- a-InGaZnO₄ (low density, 5.24 g/cc), O atom (neighbours Ga at 1.83 Å (which has 4 O), In at 1.99 Å (4 O), Zn at 2.04 Å (4 O); 2.85 Å from the defect) at an O vacancy (charge 0; the missing O was bonded to 2 In and 1 Zn; nearest metals In at 1.8 Å, Zn at 2.1 Å, In at 2.5 Å, Ga at 3.1 Å and Ga at 3.6 Å): LAK ΔSCF on r²SCAN geometries (remark: not checked against measurements; a learned potential made the glass) core-level O 1s binding-energy shift (relative to its element's mean in the defect-free film) -0.13 eV